Computed values

| compound | case | functional | remark | result |
|---|---|---|---|---|
| OH-terminated α-cristobalite SiO2(101), 4.9 single SiOH/nm² | reaction O-Hf(NEt2)3* + O → O-Hf(NEt2)2(NEtCHMe)* + OH (hydrogen abstraction by a radical; following O-H* + Hf(NEt2)4 → O-Hf(NEt2)3* + HNEt2; the grafted Hf is bonded to one O and one OH of the surface), lateral cell area of 1.63 nm² | ωB97M-V//r²SCAN+rVV10 | not checked against measurements | reaction energy (from the separated reactants to the separated products) -0.52 eV |
| H-covered Si0.75Ge0.25(001)-2×1, strained to the lattice of Si (−1.0%) | reaction H* + H* → H2(g) (recombinative desorption) at the two atoms of one dimer (Ge-H and Ge-H), 2.36 nm² cell | rev-vdW-DF2//r²SCAN+rVV10 | not checked against measurements; one random arrangement of the alloy | reaction energy (to the separated products) 1.11 eV; reaction energy (to the adsorbed products, before desorption) 1.05 eV; desorption energy of the gaseous product 0.07 eV |
| bond scission of adsorbed CH3CH2CH2C that gives CH2CH2CH2C* and H* on ruthenium (0001) | - | rev-vdW-DF2 | not checked against measurements | reaction energy (each species adsorbed separately) -0.31 eV |
| reaction AlH(CH3)2Cl* + TaCl4* → Al(CH3)2Cl* + TaHCl4* on the Al-terminated Al3Ta(110) surface | - | optB88-vdW//rev-vdW-DF2 | this method puts whole depositions too far uphill; the program warned about an electronic state | reaction energy (each species adsorbed separately) 0.29 eV |